Calculated properties

| Compound | Symmetry | System | Theory | Result | lab value |
|---|---|---|---|---|---|
| orthorhombic Rb2AgBi | Cmcm | - | r2SCAN+SOC | hole conductivity effective mass (directional harmonic mean) 0.886 m_e | - |
| monoclinic K2AlGaS4 | C2 | - | GGA-PBEsol | average high-frequency dielectric constant 3.785; long-wavelength index of refraction (isotropic average) 1.946 | - |
| orthorhombic ScCoFeGe2 | F222 | - | PBEsol+DMFT | max. long-lived d moment (PM state) 0.318 μ_B; instantaneous d-shell moment (maximum over sites) 1.746 μ_B; ratio of the quasiparticle effective mass to the band mass 1.321 | - |
| cubic NbV3Fe4Sb4 | P-43m | - | PET-OMat-S (machine-learned potential) | atomic volume 16.6 Å^3/atom | - |
| tetragonal BaCaH2N2 | I41md | - | TPSS | E_form -0.62 eV/atom | - |
| Ag2CO3 | P21/m | +1.5% biaxial strain in the (010) plane, other dimensions held | Hartree-Fock | theoretical energy gap 10.27 eV | unstrained Ag2CO3 (monoclinic, P21/m): band gap = 2.5 eV |
| orthorhombic Hg5S2Se2Te | Imm2 | - | PET-MAD-S 1.6 (machine-learned potential) | bulk modulus B 47 GPa | - |
| rhombohedral LiAsSe2 | R3m | - | r²SCAN | me* 0.19 m_e | - |